BEEF-vdW on rev-vdW-DF2 geometries gives an ordered monolayer of the carboxylic acid C8H8O2 (R-COOH → RCOO* + ½ H2, R = benzyl) on clean Ag(111) (4.63 molecules per nm², 2 per cell) (remark: not checked against measurements) a monolayer formation energy per molecule from the uncoated substrate and the vapor (negative values favorable) of -0.31 eV and a bare-surface work function Φ0 of 4.65 eV.

BEEF-vdW on rev-vdW-DF2 geometries gives an ordered monolayer of the amine C6H7N (R-NH2 → RNH2*, R = phenyl) on bare θ-TaN(0001), Ta termination (4.48 molecules per nm², 2 per cell) (remark: not checked against measurements; the uncoated surface has a lower, rebuilt form; a ring has leant over, and binds through its carbons) a monolayer formation energy per molecule from the uncoated substrate and the vapor (negative values favorable) of -1.42 eV.

r²SCAN+rVV10 on rev-vdW-DF2 geometries predicts that an ordered monolayer of the amine C10H6F17N (R-NH2 → RNH2*, R = 1H,1H,2H,2H-perfluorodecyl) on bare Ir(111) (2.24 molecules per nm², 1 per cell) (remark: not checked against measurements; a thicker slab probably binds a little more strongly) has a monolayer formation energy per molecule from the uncoated substrate and the vapor (negative values favorable) of -2.35 eV.

rev-vdW-DF2 gives an ordered monolayer of the phosphonic acid C18H39O3P (R-PO(OH)2 → RPO3* + H2, R = octadecyl) on bare Au(111) (3.92 molecules per nm², 2 per cell) (remark: not checked against measurements; without the herringbone reconstruction) a monolayer formation energy per molecule from the uncoated substrate and the vapor (negative values favorable) of -0.19 eV, a ΔE_rxn per unit area (vs uncoated surface + gas, negative if exothermic) of -0.7 eV/nm² and a bare-surface work function Φ0 of 5.49 eV.

rev-vdW-DF2 gives an ordered monolayer of the carboxylic acid C9H18O2 (R-COOH → RCOO* + H*, R = octyl, H* on a surface anion) on bare (10-10) surface of GaN (2.43 molecules per nm², 2 per cell) (remark: not checked against measurements) a monolayer formation energy per molecule from the uncoated substrate and the vapor (negative values favorable) of -3.94 eV and a ΔE_rxn per unit area (vs uncoated surface + gas, negative if exothermic) of -9.6 eV/nm².

BEEF-vdW on rev-vdW-DF2 geometries gives an ordered monolayer of the carboxylic acid C11H5F17O2 (R-COOH → RCOO* + ½ H2, R = 1H,1H,2H,2H-perfluorodecyl) on bare CoSi2(111), ending in a Si-Co-Si trilayer (2.73 molecules per nm², 1 per cell) (remark: not checked against measurements) a monolayer formation energy per molecule from the uncoated substrate and the vapor (negative values favorable) of -1.47 eV and a bare-surface work function Φ0 of 5.36 eV.

BEEF-vdW on rev-vdW-DF2 geometries predicts that an ordered monolayer of the phosphonic acid C6H2F5O3P (R-PO(OH)2 → RPO3H* + ½ H2, R = pentafluorophenyl) on bare Mo(110) (4.09 molecules per nm², 2 per cell) (remark: not checked against measurements) has a monolayer formation energy per molecule from the uncoated substrate and the vapor (negative values favorable) of -2.73 eV and a bare-surface work function Φ0 of 4.79 eV.

rev-vdW-DF2 predicts that an ordered monolayer of the amine C4H11N (R-NH2 → RNH2*, R = butyl) on clean Pd(111) (3.81 molecules per nm², 1 per cell) (remark: not checked against measurements; r2SCAN+rVV10's magnetism here may be an artefact) has a monolayer formation energy per molecule from the uncoated substrate and the vapor (negative values favorable) of -1.25 eV, a ΔE_rxn per unit area (vs uncoated surface + gas, negative if exothermic) of -4.8 eV/nm² and a bare-surface work function Φ0 of 5.60 eV.